DFT results

When bis(acetylacetonato)dicarbonylruthenium adsorbed on a full inhibitor layer of bis(dimethylamino)dimethylsilane (bound by SiMe2(NMe2)2 + H* → SiC4H12N* + C2H7N; 2.1 per nm²), less one molecule per cell, on a-SiO$_2$ with a surface OH coverage of 4.1 per nm² (surface cell area 1.45 nm²) is calculated with rev-vdW-DF2//r²SCAN+rVV10 (remark: not checked against measurements; one patch of a glass that a learned potential made; the reference layer relaxed to a lower form; the slab has a lower form), the adsorption energy of the intact molecule, negative when bound is -0.95 eV.
We ran rev-vdW-DF2//r²SCAN+rVV10 on bis(ethylcyclopentadienyl)ruthenium adsorbed on a full inhibitor layer of ethanol (bound by EtOH → C2H5O* + ½ H2; 5.9 per nm²), less one molecule per cell, on clean molybdenum (110) surface (surface cell area 1.54 nm²) (remark: not checked against measurements; the reference layer relaxed to a lower form) and found that its adsorption energy of the intact molecule, negative when bound is -0.58 eV.
We ran optB88-vdW//r²SCAN+rVV10 on butanethiol adsorbed on bare Cu(100) (1.01 nm² cell) (remark: not checked against measurements) and found that its adsorption energy of the intact molecule, negative when bound is -1.08 eV.
We ran rev-vdW-DF2//r²SCAN+rVV10 on tricarbonyl(1,3-cyclohexadiene)ruthenium adsorbed on a full inhibitor layer of acetic acid (bound by AcOH → C2H3O2* + ½ H2; 5.6 per nm²) on bare TiN(100) slab (surface cell area 1.78 nm²) (remark: not checked against measurements; its electronic state is in doubt) and found that its adsorption energy of the intact molecule, negative when bound is -0.29 eV.
We ran optB88-vdW//r²SCAN+rVV10 on tetrakis(dimethylamido)hafnium adsorbed on a full inhibitor layer of trimethylamine (bound by NMe3 → C3H8N* + ½ H2; 3.2 per nm²) on clean ruthenium (0001) surface (surface cell area 1.57 nm²) (remark: not checked against measurements) and found that its adsorption energy of the intact molecule, negative when bound is -0.95 eV.
We ran optB88-vdW//r²SCAN+rVV10 on MoO2Cl2 adsorbed on a full inhibitor layer of 1,2-ethanedithiol (bound by ethanedithiol + OH* → C2H5S2* + H2O; 2.7 per nm²), less one molecule per cell, on a-Al$_2$O$_3$ with a surface OH coverage of 7.2 per nm² (surface cell area 1.11 nm²) (remark: not checked against measurements; one patch of a glass that a learned potential made; the slab has a lower form) and found that its adsorption energy of the intact molecule, negative when bound is -1.51 eV.
When RuO4 adsorbed on a full inhibitor layer of hexafluoroacetylacetone (enol) (bound by Hhfac + NH2* → C5HO2F6* + NH3; 1.7 per nm²), less one molecule per cell, on a-Si$_3$N$_4$ surface bearing 4.3 NH$_2$ groups and 4.3 NH groups per nm² (surface cell area 1.16 nm²) is calculated with rev-vdW-DF2//r²SCAN+rVV10 (remark: not checked against measurements; one patch of a glass that a learned potential made; the slab has a lower form), the adsorption energy of the intact molecule, negative when bound is -0.64 eV.
When isopropoxodimethylaluminium adsorbed on a full inhibitor layer of butanethiol (bound by BuSH → C4H9* + S* + ½ H2; 2.7 per nm²) on clean tungsten (110) surface (surface cell area 1.48 nm²) is calculated with rev-vdW-DF2//r²SCAN+rVV10 (remark: not checked against measurements), the adsorption energy of the intact molecule, negative when bound is -0.58 eV.
We ran optB88-vdW//r²SCAN+rVV10 on pinacolborane adsorbed on a-HfO$_2$ with a surface OH coverage of 6.7 per nm² (surface cell area 1.19 nm²) (remark: not checked against measurements; includes a surface proton's move; one patch of a glass that a learned potential made) and found that its adsorption energy of the intact molecule, negative when bound is -1.46 eV.
When HfCl4 adsorbed on a full inhibitor layer of trimethoxy(propyl)silane (bound by Si(nPr)(OMe)3 + H* → SiC5H13O2* + CH4O; 2.0 per nm²), less one molecule per cell, on a-TiO$_2$ with a surface OH coverage of 4.1 per nm² (surface cell area 1.46 nm²) is calculated with rev-vdW-DF2//r²SCAN+rVV10 (remark: not checked against measurements; one patch of a glass that a learned potential made), the adsorption energy of the intact molecule, negative when bound is -1.50 eV.
We ran HSE06-D3(BJ)//r²SCAN+rVV10 on tricarbonyl(trimethylenemethane)ruthenium adsorbed on a full inhibitor layer of 3-hexyne (bound by hexyne + H* → C6H11*; 3.0 per nm²), less one molecule per cell, on m-ZrO$_2$($\bar{1}$11) hydroxylated with 4.5 bridging OH nm⁻² (surface cell area 1.33 nm²) (remark: not checked against measurements; includes a rearrangement of the surface; the reference layer relaxed to a lower form) and found that its adsorption energy of the intact molecule, negative when bound is -0.57 eV.